First-principles data

[r2SCAN] Li3BiO4(011) (P2/c, No. 13): surface energy = 0.85 J/m²
[r2SCAN] Mn3FeSi4(11-20) (R3, No. 146): surface energy = 1.78 J/m²